Simulation summary

Compound; Symmetry; Functional; Result
CrPd2Au6; C2/m; r²SCAN; "log moment slope with log volume 0.32; hydrostatic bulk modulus 154 GPa"
Na3PaO4; Fmmm; r²SCAN; volume 13.5 Å³ per atom
Ni3Zn2Al; P4/mmm; r²SCAN; "field gradient Vzz (Zn) -0.92 ×10²¹ V/m²; field gradient's asymmetry (Zn) 0.00; quadrupole coupling size (Zn) 2.71 MHz; highest NQR line (Zn) 0.813 MHz; field gradient Vzz (Al) -0.11 ×10²¹ V/m²; field gradient's asymmetry (Al) 0.00"
Y2Rh5CuB2; P4/mbm; r²SCAN; "unscreened plasma energy of free electrons 4.05 eV; least unscreened plasma energy over polarisations 3.05 eV; lowest plasmon 13.08 eV; plasmonic quality −ε1/ε2 at 633 nm 0.08; sunlight absorbed by an opaque piece 44 %; daylight through a 10 nm film 24 %"